Computed values

According to DFT (r2SCAN), an orthorhombic Al5 Co6 Ge1(010) slab in Cmmm (film 18.0 angstroms in thickness) has a net moment of 0.2 μB per atom.
At the DFT (r2SCAN) level, N at the P position (next to 2 Ga and 2 In) in orthorhombic As1 Ga1 In1 P1 in Pmm2 (sublattice concentration 1/8) shows a substitution energy of 1.4 eV.
According to DFT-PBEsol, cubic Al1 Hf1 Mn4 in F4̄3m has a density of states within about 0.4 eV of the Fermi level of 1.279 states/eV per atom, a spin polarisation near the Fermi level of 6.18 % and a largest spin moment on one atom of 0.125 μB.
According to PBEsol+DMFT, tetragonal Fe2 Mg1 Sc3 in P4/mmm has a calculated band gap of 0.0 eV.
According to DFT (LDA), a trigonal Ca1 Si2 Sr1 Zn2(112̄0) slab in P3̄m1 (film 10.5 angstroms in thickness) (remark: doubtful: it includes the strain energy of another functional's geometry) has a surface energy of 1.2 J/m².
At the HISS level, an orthorhombic Cl4 Cu2 K1 Li1(001) slab in I222 (film 8.0 angstroms in thickness) shows a calculated smallest direct gap of 4.757 eV.
At the PET-OMat-S (machine-learned potential) level, tetragonal Al2 Te3 in I4₁md shows a volume of 37 Å³ per atom.
According to PBEsol+D3(BJ), the (111) surface of cubic Ca2Sn in Fm-3m (8.6 Å film) (remark: doubtful: it includes the strain energy of another functional's geometry) has a surface energy of 0.8 J/m².